Relaxed structures from a DFT study of Pb on Ge's site at the 30° Shockley partial in Ge (Fd-3m)

They can include metastable forms and reference structures, such as a clean host or a free molecule. Learned potentials proposed many of the starting structures, and made any amorphous part.

The defect in the dipole's cell (Ge575Pb, charge -2), relaxed in r2SCAN:
576
Lattice="21.4749 -19.7064 0.976 20.3655 19.7064 -0.8394 0 0 16.0607" pbc="T T T"
Ge 12.507 6.925 -0.273
Ge 12.522 9.403 -0.322
Ge 28.77 10.255 -0.28
Ge 17.224 6.145 -0.154
Ge 26.49 6.969 -0.194
Ge 26.471 9.417 -0.198
Ge 14.857 10.234 -0.201
Ge 14.887 12.706 -0.178
Ge 21.94 2.863 -0.052
Ge 17.279 3.686 -0.085
Ge 24.241 3.69 -0.084
Ge 24.186 6.143 -0.136
Ge 19.545 6.961 -0.128
Ge 19.527 9.42 -0.139
Ge 21.846 10.238 -0.138
Ge 21.857 12.696 -0.106
Ge 17.228 13.519 -0.109
Ge 24.171 13.518 -0.138
Ge 24.211 15.974 -0.068
Ge 17.314 15.98 -0.014
Ge 19.644 16.812 -0.001
Ge 19.742 -0.416 0.086
Ge 15.199 0.403 0.081
Ge 22.039 0.407 0.059
Ge 12.934 -0.431 0.167
Ge 12.969 -2.901 0.294
Ge 26.854 -2.861 0.264
Ge 29.328 -6.949 0.419
Ge 10.747 -6.301 0.462
Ge 31.663 -6.087 0.529
Ge 10.741 -3.895 0.463
Ge 31.669 -3.586 0.484
Ge 8.411 -7.022 0.586
Ge 6.146 -2.894 0.707
Ge 34.048 -2.83 0.901
Ge 6.202 -0.41 0.879
Ge 3.946 0.429 0.977
Ge 41.301 -0.422 1.116
Ge 39.018 0.421 1.179
Ge 4.228 2.887 1.19
Ge 34.272 -0.378 1.35
Ge 6.595 3.687 1.271
Ge 6.646 6.153 1.361
Ge 34.559 3.777 1.495
Ge 34.581 6.214 1.539
Ge 8.995 6.939 1.58
Ge 11.348 10.268 1.647
Ge 32.256 3.002 1.71
Ge 29.955 7.014 1.668
Ge 29.943 9.452 1.695
Ge 9.6 -0.651 1.8
Ge 11.436 2.807 1.76
Ge 13.756 3.663 1.848
Ge 13.714 6.127 1.759
Ge 27.66 6.169 1.804
Ge 16.04 6.958 1.839
Ge 16.033 9.423 1.819
Ge 25.313 10.234 1.82
Ge 25.316 12.681 1.848
Ge 18.458 2.863 1.945
Ge 25.413 2.872 1.922
Ge 20.768 3.683 1.945
Ge 27.701 3.72 1.857
Ge 20.711 6.139 1.888
Ge 23.023 6.959 1.874
Ge 23.003 9.413 1.864
Ge 18.361 10.239 1.868
Ge 18.381 12.7 1.901
Ge 20.707 13.521 1.914
Ge 30.088 -0.387 1.994
Ge 25.543 0.416 2.008
Ge 20.769 15.979 1.996
Ge 23.087 16.81 1.968
Ge 16.285 -0.422 2.14
Ge 23.244 -0.414 2.055
Ge 11.75 0.383 2.149
Ge 18.582 0.409 2.094
Ge 18.765 -16.813 2.189
Ge 21.086 -15.984 2.165
Ge 21.136 -13.526 2.24
Ge 21.054 -3.689 2.205
Ge 16.416 -2.877 2.226
Ge 23.36 -2.869 2.209
Ge 16.523 -12.684 2.304
Ge 23.462 -12.707 2.256
Ge 16.524 -10.236 2.33
Ge 23.479 -10.246 2.285
Ge 18.834 -9.418 2.287
Ge 25.808 -9.431 2.335
Ge 18.811 -6.964 2.276
Ge 25.797 -6.966 2.313
Ge 14.172 -6.165 2.349
Ge 21.123 -6.145 2.262
Ge 14.126 -3.712 2.297
Ge 28.079 -3.675 2.3
Ge 32.24 0.645 2.347
Ge 28.126 -6.141 2.397
Ge 9.585 -3.008 2.438
Ge 30.398 -2.813 2.404
Ge 30.494 -10.281 2.506
Ge 11.895 -9.458 2.456
Ge 11.881 -7.02 2.482
Ge 32.845 -6.95 2.574
Ge 7.258 -6.216 2.615
Ge 7.282 -3.778 2.659
Ge 35.194 -6.16 2.793
Ge 7.574 0.378 2.801
Ge 35.248 -3.692 2.89
Ge 37.618 -2.892 2.966
Ge 2.834 -0.424 2.98
Ge 0.55 0.419 3.042
Ge 37.898 -0.433 3.178
Ge 35.64 0.404 3.276
Ge 7.798 2.828 3.258
Ge 35.696 2.889 3.446
Ge 10.175 6.077 3.623
Ge 33.426 7.017 3.566
Ge 10.168 3.582 3.695
Ge 31.096 3.888 3.686
Ge 31.089 6.294 3.688
Ge 12.51 6.935 3.735
Ge 12.517 9.421 3.684
Ge 28.788 10.239 3.735
Ge 26.498 6.983 3.819
Ge 26.475 9.429 3.817
Ge 14.853 10.243 3.814
Ge 14.877 12.716 3.841
Ge 14.952 2.848 3.896
Ge 28.864 2.898 3.852
Ge 17.271 3.678 3.934
Ge 24.247 3.689 3.928
Ge 17.218 6.139 3.863
Ge 24.196 6.145 3.877
Ge 19.54 6.957 3.889
Ge 19.528 9.417 3.875
Ge 21.847 10.238 3.877
Ge 21.865 12.696 3.907
Ge 17.217 13.523 3.911
Ge 24.183 13.518 3.875
Ge 24.239 15.976 3.941
Ge 28.9 0.428 3.974
Ge 21.946 2.866 3.961
Ge 17.276 15.985 3.999
Ge 19.614 16.811 4.015
Ge 19.788 -0.413 4.088
Ge 26.635 -0.411 4.064
Ge 15.073 0.398 4.13
Ge 22.085 0.412 4.06
Ge 22.217 -16.816 4.163
Ge 17.632 -15.978 4.221
Ge 24.555 -15.988 4.184
Ge 17.584 -3.696 4.233
Ge 24.55 -3.693 4.231
Ge 19.882 -2.868 4.2
Ge 12.765 -0.459 4.245
Ge 17.669 -13.521 4.29
Ge 24.617 -13.527 4.265
Ge 19.983 -12.701 4.259
Ge 26.956 -12.715 4.335
Ge 19.992 -10.243 4.289
Ge 15.365 -9.421 4.348
Ge 22.311 -9.426 4.291
Ge 15.343 -6.972 4.344
Ge 22.29 -6.967 4.277
Ge 24.611 -6.152 4.304
Ge 17.648 -6.149 4.286
Ge 12.971 -2.904 4.317
Ge 26.865 -2.861 4.267
Ge 13.066 -10.261 4.431
Ge 26.985 -10.245 4.356
Ge 29.336 -6.947 4.43
Ge 29.324 -9.431 4.485
Ge 10.699 -6.171 4.487
Ge 31.675 -6.09 4.542
Ge 10.683 -3.709 4.496
Ge 31.692 -3.597 4.453
Ge 8.408 -7.021 4.604
Ge 6.194 -2.923 4.712
Ge 6.402 -0.459 4.824
Ge 34.08 -2.856 4.9
Ge 4.101 0.41 4.941
Ge 32.309 0.639 4.915
Ge 41.23 -0.423 5.175
Ge 38.943 0.417 5.249
Ge 4.253 2.878 5.194
Ge 34.45 -0.42 5.257
Ge 6.611 3.678 5.266
Ge 6.655 6.148 5.365
Ge 34.583 3.78 5.474
Ge 34.589 6.216 5.546
Ge 32.289 2.99 5.592
Ge 9.001 6.938 5.59
Ge 29.95 7.019 5.736
Ge 29.942 9.455 5.739
Ge 11.347 10.269 5.663
Ge 11.404 2.789 5.789
Ge 27.694 3.723 5.85
Ge 13.704 6.113 5.77
Ge 27.654 6.172 5.818
Ge 16.031 9.417 5.829
Ge 25.311 10.23 5.839
Ge 30.255 -0.363 5.897
Ge 25.408 2.873 5.943
Ge 13.737 3.644 5.864
Ge 20.714 6.14 5.901
Ge 16.032 6.951 5.854
Ge 23.025 6.959 5.885
Ge 23.002 9.412 5.879
Ge 18.361 10.234 5.88
Ge 18.386 12.695 5.909
Ge 25.31 12.677 5.871
Ge 20.712 13.519 5.923
Ge 18.463 2.864 5.958
Ge 20.772 3.685 5.96
Ge 20.78 15.978 5.991
Ge 23.1 16.812 5.967
Ge 16.322 -0.423 6.106
Ge 23.216 -0.415 6.1
Ge 18.611 0.41 6.076
Ge 25.505 0.417 6.067
Ge 18.751 -16.816 6.212
Ge 21.075 -15.984 6.186
Ge 21.05 -3.69 6.216
Ge 16.421 -2.877 6.235
Ge 23.355 -2.871 6.212
Ge 21.13 -13.525 6.259
Ge 16.528 -12.681 6.312
Ge 23.456 -12.702 6.274
Ge 16.525 -10.233 6.344
Ge 23.479 -10.241 6.301
Ge 18.835 -9.418 6.303
Ge 18.808 -6.964 6.296
Ge 25.805 -6.959 6.326
Ge 21.119 -6.146 6.279
Ge 14.132 -3.715 6.32
Ge 28.098 -3.659 6.305
Ge 11.578 0.358 6.273
Ge 11.894 -9.46 6.443
Ge 25.81 -9.426 6.352
Ge 11.886 -7.024 6.445
Ge 14.177 -6.167 6.358
Ge 28.137 -6.131 6.405
Ge 30.432 -2.799 6.364
Ge 30.495 -10.283 6.52
Ge 32.839 -6.949 6.596
Ge 7.25 -6.222 6.636
Ge 9.551 -2.997 6.589
Ge 7.258 -3.786 6.709
Ge 35.185 -6.155 6.821
Ge 35.231 -3.685 6.928
Ge 2.903 -0.422 6.933
Ge 7.389 0.413 6.926
Ge 37.593 -2.884 6.994
Ge 0.617 0.42 7.008
Ge 37.744 -0.414 7.243
Ge 9.529 -0.646 7.264
Ge 7.762 2.846 7.291
Ge 35.44 0.453 7.358
Ge 35.652 2.918 7.47
Ge 10.165 6.076 7.641
Ge 33.429 7.018 7.577
Ge 10.149 3.585 7.717
Ge 31.154 3.701 7.685
Ge 31.138 6.164 7.694
Ge 12.507 6.922 7.745
Ge 12.525 9.398 7.684
Ge 28.855 2.921 7.848
Ge 26.491 6.968 7.838
Ge 26.471 9.416 7.834
Ge 14.856 10.236 7.825
Ge 28.77 10.254 7.752
Ge 29.049 0.484 7.904
Ge 14.966 2.851 7.907
Ge 17.278 3.686 7.946
Ge 24.242 3.69 7.946
Ge 17.224 6.145 7.876
Ge 24.186 6.143 7.895
Ge 19.544 6.962 7.904
Ge 19.527 9.42 7.891
Ge 21.846 10.238 7.893
Ge 14.885 12.708 7.851
Ge 21.857 12.696 7.924
Ge 17.227 13.521 7.917
Ge 24.171 13.518 7.893
Ge 26.754 -0.405 8.041
Ge 21.94 2.863 7.979
Ge 17.316 15.981 7.988
Ge 24.211 15.974 7.962
Ge 19.646 16.812 8.013
Ge 19.742 -0.415 8.117
Ge 15.198 0.404 8.112
Ge 22.04 0.407 8.089
Ge 22.233 -16.815 8.169
Ge 17.611 -15.981 8.241
Ge 24.569 -15.99 8.187
Ge 24.539 -3.688 8.232
Ge 19.883 -2.87 8.218
Ge 12.934 -0.431 8.198
Ge 17.658 -13.523 8.307
Ge 24.623 -13.529 8.273
Ge 19.976 -12.703 8.276
Ge 26.963 -12.724 8.344
Ge 19.991 -10.244 8.305
Ge 22.31 -9.426 8.306
Ge 22.295 -6.966 8.291
Ge 17.638 -6.148 8.303
Ge 24.616 -6.148 8.316
Ge 17.582 -3.693 8.251
Ge 12.969 -2.901 8.326
Ge 26.851 -2.862 8.257
Ge 26.986 -10.252 8.369
Ge 13.049 -10.243 8.446
Ge 15.359 -9.427 8.364
Ge 15.333 -6.977 8.362
Ge 29.329 -6.95 8.444
Ge 31.669 -3.588 8.439
Ge 29.324 -9.435 8.499
Ge 10.747 -6.301 8.493
Ge 10.741 -3.895 8.495
Ge 8.411 -7.022 8.618
Ge 31.663 -6.089 8.564
Ge 6.146 -2.894 8.737
Ge 34.042 -2.833 8.939
Ge 6.203 -0.411 8.908
Ge 3.946 0.428 9.006
Ge 41.3 -0.423 9.14
Ge 39.016 0.421 9.203
Ge 4.228 2.885 9.22
Ge 6.595 3.684 9.3
Ge 34.269 -0.381 9.384
Ge 6.645 6.149 9.391
Ge 34.557 3.778 9.519
Ge 34.58 6.214 9.565
Ge 8.994 6.934 9.608
Ge 32.256 2.997 9.745
Ge 29.956 7.011 9.7
Ge 29.943 9.45 9.727
Ge 11.36 10.236 9.659
Ge 9.6 -0.651 9.831
Ge 11.436 2.806 9.789
Ge 13.713 6.129 9.784
Ge 27.663 6.16 9.832
Ge 16.031 9.423 9.847
Ge 13.754 3.665 9.876
Ge 27.707 3.707 9.881
Ge 20.711 6.139 9.919
Ge 16.039 6.958 9.868
Ge 23.024 6.959 9.905
Ge 23.002 9.413 9.895
Ge 18.359 10.241 9.897
Ge 25.313 10.232 9.852
Ge 18.38 12.702 9.928
Ge 25.315 12.681 9.879
Ge 20.706 13.522 9.942
Ge 30.06 -0.331 9.991
Ge 25.546 0.415 10.035
Ge 18.458 2.864 9.976
Ge 25.415 2.871 9.951
Ge 20.769 3.683 9.977
Ge 20.763 15.981 10.019
Ge 23.083 16.81 9.995
Ge 23.247 -0.415 10.084
Ge 18.584 0.409 10.125
Ge 18.765 -16.813 10.216
Ge 21.085 -15.985 10.193
Ge 21.063 -3.689 10.233
Ge 23.373 -2.87 10.232
Ge 16.285 -0.421 10.172
Ge 11.749 0.383 10.18
Ge 21.135 -13.526 10.27
Ge 16.523 -12.684 10.333
Ge 23.461 -12.709 10.285
Ge 23.478 -10.247 10.315
Ge 18.835 -9.418 10.317
Ge 18.811 -6.964 10.306
Ge 25.797 -6.969 10.342
Ge 21.124 -6.145 10.292
Ge 14.126 -3.712 10.329
Ge 28.029 -3.679 10.299
Ge 16.418 -2.876 10.258
Ge 30.294 -2.748 10.252
Ge 16.524 -10.236 10.359
Ge 25.806 -9.435 10.364
Ge 14.172 -6.165 10.38
Ge 28.127 -6.148 10.423
Ge 32.237 0.637 10.382
Ge 30.494 -10.288 10.535
Ge 11.894 -9.459 10.486
Ge 11.881 -7.021 10.513
Ge 9.583 -3.008 10.469
Ge 32.859 -6.996 10.587
Ge 7.257 -6.216 10.646
Ge 7.28 -3.778 10.69
Ge 35.197 -6.162 10.828
Ge 7.573 0.376 10.832
Ge 35.296 -3.69 10.907
Ge 37.651 -2.893 10.976
Ge 2.833 -0.424 11.008
Ge 0.547 0.417 11.069
Ge 37.902 -0.432 11.204
Ge 35.652 0.429 11.293
Ge 7.797 2.826 11.288
Ge 35.703 2.906 11.468
Ge 33.427 7.015 11.596
Ge 10.168 3.58 11.725
Ge 31.099 3.883 11.72
Ge 10.174 6.074 11.653
Ge 31.091 6.29 11.72
Ge 12.518 9.413 11.714
Ge 12.511 6.93 11.765
Ge 26.501 6.974 11.849
Ge 26.476 9.423 11.847
Ge 14.853 10.239 11.844
Ge 28.787 10.238 11.766
Ge 14.951 2.852 11.927
Ge 28.866 2.897 11.888
Ge 17.217 6.139 11.893
Ge 24.197 6.143 11.907
Ge 19.539 6.959 11.919
Ge 19.526 9.419 11.905
Ge 21.845 10.239 11.907
Ge 14.882 12.711 11.872
Ge 21.863 12.698 11.937
Ge 17.22 13.524 11.941
Ge 24.181 13.518 11.905
Ge 28.899 0.428 12.013
Ge 21.949 2.864 11.991
Ge 17.271 3.679 11.965
Ge 24.251 3.687 11.959
Ge 17.282 15.986 12.028
Ge 24.232 15.977 11.972
Ge 19.617 16.81 12.045
Ge 19.792 -0.413 12.119
Ge 26.633 -0.407 12.096
Ge 22.089 0.41 12.092
Ge 22.214 -16.82 12.193
Ge 17.639 -15.971 12.249
Ge 24.551 -15.994 12.214
Ge 19.89 -2.868 12.23
Ge 15.072 0.4 12.161
Ge 17.672 -13.517 12.32
Ge 24.61 -13.535 12.296
Ge 19.986 -12.698 12.289
Ge 19.993 -10.241 12.32
Ge 22.312 -9.425 12.321
Ge 22.292 -6.966 12.308
Ge 24.614 -6.152 12.335
Ge 17.649 -6.149 12.316
Ge 17.59 -3.696 12.263
Ge 24.554 -3.693 12.264
Ge 12.971 -2.904 12.348
Ge 26.867 -2.855 12.298
Ge 12.766 -0.459 12.276
Ge 26.948 -12.73 12.364
Ge 26.971 -10.265 12.386
Ge 15.365 -9.421 12.378
Ge 15.344 -6.972 12.374
Pb 31.711 -3.57 12.436
Ge 13.067 -10.262 12.461
Ge 29.306 -9.462 12.515
Ge 29.315 -6.99 12.463
Ge 10.699 -6.172 12.518
Ge 10.683 -3.71 12.527
Ge 8.407 -7.022 12.634
Ge 31.674 -6.257 12.576
Ge 6.189 -2.923 12.742
Ge 6.4 -0.459 12.854
Ge 34.265 -2.796 12.955
Ge 4.099 0.408 12.971
Ge 32.314 0.618 12.953
Ge 41.231 -0.424 13.204
Ge 4.25 2.877 13.225
Ge 34.497 -0.369 13.295
Ge 38.945 0.417 13.279
Ge 6.61 3.675 13.297
Ge 6.653 6.144 13.396
Ge 34.585 3.777 13.506
Ge 32.291 2.978 13.623
Ge 34.589 6.214 13.577
Ge 9 6.932 13.622
Ge 11.354 10.241 13.708
Ge 11.404 2.789 13.819
Ge 13.701 6.118 13.806
Ge 29.951 7.018 13.767
Ge 29.942 9.455 13.769
Ge 13.736 3.648 13.897
Ge 27.698 3.715 13.891
Ge 20.714 6.14 13.93
Ge 27.656 6.165 13.852
Ge 16.032 6.95 13.885
Ge 23.026 6.958 13.915
Ge 16.03 9.416 13.862
Ge 23.001 9.412 13.908
Ge 18.359 10.235 13.911
Ge 25.311 10.229 13.867
Ge 18.385 12.697 13.941
Ge 25.309 12.676 13.9
Ge 30.242 -0.345 13.962
Ge 18.464 2.864 13.988
Ge 25.41 2.872 13.976
Ge 20.772 3.684 13.989
Ge 20.711 13.52 13.955
Ge 20.773 15.979 14.029
Ge 23.095 16.812 14.001
Ge 16.323 -0.422 14.135
Ge 23.22 -0.416 14.133
Ge 18.611 0.41 14.106
Ge 25.509 0.416 14.105
Ge 18.751 -16.815 14.242
Ge 21.075 -15.984 14.217
Ge 21.058 -3.69 14.249
Ge 21.13 -13.525 14.29
Ge 16.529 -12.682 14.343
Ge 23.456 -12.704 14.304
Ge 23.478 -10.242 14.332
Ge 18.836 -9.417 14.334
Ge 18.81 -6.964 14.326
Ge 21.121 -6.146 14.31
Ge 14.133 -3.716 14.349
Ge 16.423 -2.877 14.264
Ge 23.365 -2.87 14.252
Ge 11.578 0.359 14.303
Ge 16.525 -10.233 14.374
Ge 25.808 -9.428 14.382
Ge 25.806 -6.96 14.357
Ge 14.178 -6.168 14.388
Ge 28.139 -6.132 14.439
Ge 28.066 -3.657 14.362
Ge 11.895 -9.462 14.473
Ge 11.886 -7.026 14.475
Ge 30.354 -2.748 14.546
Ge 30.493 -10.29 14.553
Ge 32.848 -6.99 14.645
Ge 9.549 -2.997 14.618
Ge 7.249 -6.222 14.666
Ge 7.256 -3.786 14.738
Ge 35.189 -6.163 14.85
Ge 35.283 -3.692 14.987
Ge 37.626 -2.886 15.043
Ge 2.901 -0.422 14.966
Ge 0.615 0.419 15.04
Ge 7.389 0.413 14.957
Ge 9.528 -0.645 15.294
Ge 37.755 -0.413 15.278
Ge 7.761 2.847 15.323
Ge 35.462 0.475 15.403
Ge 35.662 2.934 15.507
Ge 33.43 7.016 15.609
Ge 10.15 3.586 15.748
Ge 31.153 3.702 15.713
Ge 10.165 6.077 15.675
Ge 31.139 6.164 15.723
Ge 14.966 2.851 15.938
Ge 28.856 2.919 15.901
Ge 29.056 0.481 15.976
Ge 26.758 -0.406 16.082
Ge 22.232 -16.816 16.201
Ge 24.568 -15.99 16.218
Ge 19.882 -2.87 16.247
Ge 17.619 -15.974 16.273
Ge 17.662 -13.518 16.338
Ge 24.623 -13.529 16.304
Ge 19.979 -12.7 16.307
Ge 19.992 -10.242 16.336
Ge 22.311 -9.424 16.338
Ge 22.296 -6.965 16.322
Ge 17.638 -6.149 16.333
Ge 24.617 -6.146 16.349
Ge 17.581 -3.694 16.28
Ge 24.541 -3.686 16.284
Ge 26.963 -12.724 16.374
Ge 26.986 -10.252 16.399
Ge 15.36 -9.427 16.395
Ge 15.333 -6.978 16.392
Ge 13.05 -10.245 16.477
Ge 29.323 -9.434 16.53
